Calculated properties

Q: What does scalar-relativistic LDA give for a pair of neutral Ni and Cs atoms in vacuum (collision: head-on, energy: CM frame, electronic state: lowest found) (remark: not checked against measurements)?
A: The distance of closest approach (at 1000 eV) is 0.633 Å and the distance of closest approach (at 3000 eV) is 0.4545 Å.

Q: What does scalar-relativistic PBE0 give for a pair of neutral Ga and Mo atoms in vacuum (collision: head-on, energy: CM frame, electronic state: lowest found) (remark: not checked against measurements)?
A: The distance of closest approach (at 1000 eV) is 0.613 Å and the distance of closest approach (at 3000 eV) is 0.4369 Å.

Q: What does scalar-relativistic ωB97M-V give for a pair of neutral Ag and Cd atoms in vacuum (collision: head-on, energy: CM frame, electronic state: lowest found) (remark: not checked against measurements)?
A: The distance of closest approach (at 1000 eV) is 0.709 Å and the distance of closest approach (at 3000 eV) is 0.512 Å.

Task: estimate the scalar-relativistic MP2 result for a pair of neutral S and As atoms in vacuum (collision: head-on, energy: CM frame, electronic state: lowest found) (remark: not checked against measurements).
Answer: distance of closest approach (at 1000 eV) 0.509 Å

Task: estimate the scalar-relativistic Hartree-Fock result for an isolated pair of neutral Mg and Y atoms (lowest electronic state found, head-on collision, by centre-of-mass energy) (remark: not checked against measurements).
Answer: distance of closest approach (at 1 eV) 2.489 Å, distance of closest approach (at 3 eV) 2.129 Å, distance of closest approach (at 10 eV) 1.698 Å, distance of closest approach (at 30 eV) 1.349 Å, distance of closest approach (at 100 eV) 1.001 Å and distance of closest approach (at 300 eV) 0.720 Å

Task: estimate the scalar-relativistic LDA result for a pair of neutral Ni and Pb atoms in vacuum (collision: head-on, energy: CM frame, electronic state: lowest found) (remark: not checked against measurements).
Answer: distance of closest approach (at 300 eV) 0.900 Å, distance of closest approach (at 1000 eV) 0.666 Å and distance of closest approach (at 3000 eV) 0.4901 Å

Task: estimate the scalar-relativistic ωB97M-V result for a pair of neutral Be and Zn atoms in vacuum (collision: head-on, energy: CM frame, electronic state: lowest found) (remark: not checked against measurements).
Answer: distance of closest approach (at 1 eV) 1.976 Å, distance of closest approach (at 3 eV) 1.665 Å, distance of closest approach (at 10 eV) 1.273 Å, distance of closest approach (at 30 eV) 0.949 Å, distance of closest approach (at 100 eV) 0.682 Å and distance of closest approach (at 300 eV) 0.4843 Å

Q: What does scalar-relativistic Hartree-Fock give for a pair of neutral Be and Se atoms in vacuum (collision: head-on, energy: CM frame, electronic state: lowest found) (remark: not checked against measurements)?
A: The distance of closest approach (at 1 eV) is 1.514 Å, the distance of closest approach (at 3 eV) is 1.423 Å, the distance of closest approach (at 10 eV) is 1.245 Å, the distance of closest approach (at 30 eV) is 1.011 Å, the distance of closest approach (at 100 eV) is 0.720 Å and the distance of closest approach (at 300 eV) is 0.512 Å.

Q: What does scalar-relativistic Hartree-Fock give for an isolated pair of neutral Ne atoms (lowest electronic state found, head-on collision, by centre-of-mass energy) (remark: the same calculation in r2SCAN missed its lab check on noble gases' repulsion below 80 eV)?
A: The distance of closest approach (at 1 eV) is 1.795 Å, the distance of closest approach (at 3 eV) is 1.556 Å, the distance of closest approach (at 10 eV) is 1.295 Å, the distance of closest approach (at 30 eV) is 1.048 Å, the distance of closest approach (at 100 eV) is 0.689 Å and the distance of closest approach (at 300 eV) is 0.4826 Å.

Q: What does scalar-relativistic Hartree-Fock give for a pair of neutral C and Xe atoms in vacuum (collision: head-on, energy: CM frame, electronic state: lowest found) (remark: not checked against measurements)?
A: The distance of closest approach (at 1 eV) is 2.206 Å, the distance of closest approach (at 3 eV) is 1.825 Å, the distance of closest approach (at 10 eV) is 1.488 Å, the distance of closest approach (at 30 eV) is 1.221 Å, the distance of closest approach (at 100 eV) is 0.929 Å and the distance of closest approach (at 300 eV) is 0.667 Å.

Q: What does scalar-relativistic CCSD(T) give for a pair of neutral Si and Rh atoms in vacuum (collision: head-on, energy: CM frame, electronic state: lowest found) (remark: not checked against measurements)?
A: The distance of closest approach (at 1000 eV) is 0.528 Å and the distance of closest approach (at 3000 eV) is 0.3582 Å.

Task: estimate the scalar-relativistic ωB97M-V result for an isolated pair of neutral Ba and Pt atoms (lowest electronic state found, head-on collision, by centre-of-mass energy) (remark: not checked against measurements; lacks spin-orbit coupling, which matters here).
Answer: distance of closest approach (at 1 eV) 1.895 Å, distance of closest approach (at 3 eV) 1.833 Å, distance of closest approach (at 10 eV) 1.695 Å, distance of closest approach (at 30 eV) 1.507 Å and distance of closest approach (at 100 eV) 1.260 Å

Task: estimate the scalar-relativistic ωB97M-V result for an isolated pair of neutral Mg and P atoms (lowest electronic state found, head-on collision, by centre-of-mass energy) (remark: not checked against measurements).
Answer: distance of closest approach (at 1 eV) 1.899 Å, distance of closest approach (at 3 eV) 1.735 Å, distance of closest approach (at 10 eV) 1.465 Å, distance of closest approach (at 30 eV) 1.134 Å, distance of closest approach (at 100 eV) 0.817 Å and distance of closest approach (at 300 eV) 0.597 Å

Q: What does scalar-relativistic CCSD(T) give for an isolated pair of neutral O and Ga atoms (lowest electronic state found, head-on collision, by centre-of-mass energy) (remark: not checked against measurements)?
A: The distance of closest approach (at 1 eV) is 1.306 Å, the distance of closest approach (at 3 eV) is 1.261 Å, the distance of closest approach (at 10 eV) is 1.159 Å, the distance of closest approach (at 30 eV) is 1.008 Å, the distance of closest approach (at 100 eV) is 0.790 Å and the distance of closest approach (at 300 eV) is 0.579 Å.

Q: What does scalar-relativistic ωB97M-V give for an isolated pair of neutral Se and In atoms (lowest electronic state found, head-on collision, by centre-of-mass energy) (remark: not checked against measurements)?
A: The distance of closest approach (at 1 eV) is 1.867 Å, the distance of closest approach (at 3 eV) is 1.789 Å, the distance of closest approach (at 10 eV) is 1.625 Å, the distance of closest approach (at 30 eV) is 1.406 Å, the distance of closest approach (at 100 eV) is 1.136 Å and the distance of closest approach (at 300 eV) is 0.903 Å.

Task: estimate the scalar-relativistic CCSD(T) result for an isolated pair of neutral Ti and Os atoms (lowest electronic state found, head-on collision, by centre-of-mass energy) (remark: not checked against measurements; lacks spin-orbit coupling, which matters here).
Answer: distance of closest approach (at 1 eV) 1.523 Å, distance of closest approach (at 3 eV) 1.484 Å, distance of closest approach (at 10 eV) 1.391 Å, distance of closest approach (at 30 eV) 1.250 Å and distance of closest approach (at 100 eV) 1.044 Å

Q: What does scalar-relativistic LDA give for a pair of neutral In and Bi atoms in vacuum (collision: head-on, energy: CM frame, electronic state: lowest found) (remark: not checked against measurements; lacks spin-orbit coupling, which matters here)?
A: The distance of closest approach (at 1 eV) is 2.079 Å, the distance of closest approach (at 3 eV) is 1.971 Å, the distance of closest approach (at 10 eV) is 1.779 Å, the distance of closest approach (at 30 eV) is 1.551 Å and the distance of closest approach (at 100 eV) is 1.280 Å.

Task: estimate the scalar-relativistic PBE0 result for an isolated pair of neutral Zr and Ta atoms (lowest electronic state found, head-on collision, by centre-of-mass energy) (remark: not checked against measurements).
Answer: distance of closest approach (at 300 eV) 0.934 Å, distance of closest approach (at 1000 eV) 0.699 Å and distance of closest approach (at 3000 eV) 0.516 Å

Q: What does scalar-relativistic r2SCAN give for a pair of neutral V and As atoms in vacuum (collision: head-on, energy: CM frame, electronic state: lowest found) (remark: not checked against measurements)?
A: The distance of closest approach (at 300 eV) is 0.772 Å, the distance of closest approach (at 1000 eV) is 0.537 Å and the distance of closest approach (at 3000 eV) is 0.3776 Å.

Task: estimate the scalar-relativistic CCSD(T) result for a pair of neutral Br and Sr atoms in vacuum (collision: head-on, energy: CM frame, electronic state: lowest found) (remark: not checked against measurements).
Answer: distance of closest approach (at 1000 eV) 0.625 Å and distance of closest approach (at 3000 eV) 0.4423 Å

Task: estimate the scalar-relativistic CCSD(T) result for a pair of neutral B and Ta atoms in vacuum (collision: head-on, energy: CM frame, electronic state: lowest found) (remark: not checked against measurements).
Answer: distance of closest approach (at 1000 eV) 0.4135 Å and distance of closest approach (at 3000 eV) 0.2695 Å

Q: What does scalar-relativistic Hartree-Fock give for a pair of neutral Y and Pt atoms in vacuum (collision: head-on, energy: CM frame, electronic state: lowest found) (remark: not checked against measurements)?
A: The distance of closest approach (at 300 eV) is 0.956 Å, the distance of closest approach (at 1000 eV) is 0.717 Å and the distance of closest approach (at 3000 eV) is 0.524 Å.

Q: What does scalar-relativistic CCSD(T) give for an isolated pair of neutral He and Kr atoms (lowest electronic state found, head-on collision, by centre-of-mass energy) (remark: the same calculation in r2SCAN missed its lab check on noble gases' repulsion below 80 eV)?
A: The distance of closest approach (at 3000 eV) is 0.1377 Å.

Q: What does scalar-relativistic r2SCAN give for an isolated pair of neutral Xe and Cs atoms (lowest electronic state found, head-on collision, by centre-of-mass energy) (remark: not checked against measurements)?
A: The distance of closest approach (at 1000 eV) is 0.756 Å and the distance of closest approach (at 3000 eV) is 0.540 Å.

Q: What does scalar-relativistic r2SCAN give for a pair of neutral Xe and Tl atoms in vacuum (collision: head-on, energy: CM frame, electronic state: lowest found) (remark: not checked against measurements)?
A: The distance of closest approach (at 300 eV) is 1.055 Å, the distance of closest approach (at 1000 eV) is 0.789 Å and the distance of closest approach (at 3000 eV) is 0.578 Å.

Task: estimate the scalar-relativistic Hartree-Fock result for a pair of neutral Y and Pd atoms in vacuum (collision: head-on, energy: CM frame, electronic state: lowest found) (remark: not checked against measurements).
Answer: distance of closest approach (at 1 eV) 1.961 Å, distance of closest approach (at 3 eV) 1.824 Å, distance of closest approach (at 10 eV) 1.616 Å, distance of closest approach (at 30 eV) 1.394 Å, distance of closest approach (at 100 eV) 1.136 Å and distance of closest approach (at 300 eV) 0.912 Å

Task: estimate the scalar-relativistic MP2 result for a pair of neutral Cr and Y atoms in vacuum (collision: head-on, energy: CM frame, electronic state: lowest found) (remark: not checked against measurements; less sure, as one determinant describes the pair poorly; far from CCSD(T), as second order isn't enough).
Answer: distance of closest approach (at 3 eV) 1.568 Å

Task: estimate the scalar-relativistic MP2 result for a pair of neutral Y and Au atoms in vacuum (collision: head-on, energy: CM frame, electronic state: lowest found) (remark: not checked against measurements).
Answer: distance of closest approach (at 1 eV) 1.932 Å, distance of closest approach (at 3 eV) 1.855 Å, distance of closest approach (at 10 eV) 1.685 Å, distance of closest approach (at 30 eV) 1.465 Å and distance of closest approach (at 100 eV) 1.199 Å

Task: estimate the scalar-relativistic PBE0 result for a pair of neutral Sc and Fe atoms in vacuum (collision: head-on, energy: CM frame, electronic state: lowest found) (remark: not checked against measurements).
Answer: distance of closest approach (at 1 eV) 1.529 Å, distance of closest approach (at 3 eV) 1.423 Å, distance of closest approach (at 10 eV) 1.269 Å, distance of closest approach (at 30 eV) 1.099 Å, distance of closest approach (at 100 eV) 0.880 Å and distance of closest approach (at 300 eV) 0.689 Å

Q: What does scalar-relativistic PBE0 give for a pair of neutral F and Hf atoms in vacuum (collision: head-on, energy: CM frame, electronic state: lowest found) (remark: not checked against measurements; lacks spin-orbit coupling, which matters here)?
A: The distance of closest approach (at 1 eV) is 1.385 Å, the distance of closest approach (at 3 eV) is 1.348 Å, the distance of closest approach (at 10 eV) is 1.255 Å, the distance of closest approach (at 30 eV) is 1.103 Å and the distance of closest approach (at 100 eV) is 0.886 Å.

Task: estimate the scalar-relativistic LDA result for an isolated pair of neutral Li and Pt atoms (lowest electronic state found, head-on collision, by centre-of-mass energy) (remark: not checked against measurements; lacks spin-orbit coupling, which matters here).
Answer: distance of closest approach (at 1 eV) 1.435 Å, distance of closest approach (at 3 eV) 1.340 Å, distance of closest approach (at 10 eV) 1.165 Å, distance of closest approach (at 30 eV) 0.967 Å and distance of closest approach (at 100 eV) 0.737 Å

Q: What does scalar-relativistic MP2 give for a pair of neutral Mn and Os atoms in vacuum (collision: head-on, energy: CM frame, electronic state: lowest found) (remark: not checked against measurements; lacks spin-orbit coupling, which matters here)?
A: The distance of closest approach (at 100 eV) is 1.052 Å.